Calculated properties

With CAM-B3LYP, we obtain for CS2 (Cmce) a calculated bandgap of 7.1 eV.